## SnGe5Pb2 (space group Pmm2)
PBEsol results
DOS near EF (about ±0.2 eV): 0.142 states/eV per atom